- rutile GeO₂, Ag_Ge center, charge +1, atom: Ge with 6 O at 1.86 to 1.90 Å, 3.5 Å from the defect: r2SCAN ΔSCF (remark: such values missed their lab check) Ge 2p core-level binding energy shift from the defect-free crystal 0.23 eV, initial-state component of the germanium 2p XPS chemical shift, referenced to the defect-free host 0.28 eV, core-hole screening component of the germanium 2p XPS chemical shift vs. the defect-free crystal -0.05 eV
- cubic O₃Y₂ (Ia3̄, No. 206), Ge_Y-Ge_Y associate, charge 0, on the Y site with 6 O at 2.25 to 2.33 Å and the Y site with 6 O at 2.28 Å, atom: Ge with 3 O at 1.91 to 2.04 Å, part of the defect: r2SCAN ΔSCF (remark: such values missed their lab check) Ge 2p core-level shift with respect to Ge_Y in the +1 charge state -1.76 eV, initial-state Ge 2p binding-energy shift with respect to the Ge_Y defect with charge +1 -1.64 eV, core-hole screening contribution to the Ge 2p binding-energy shift with respect to substitutional Ge_Y with charge +1 -0.12 eV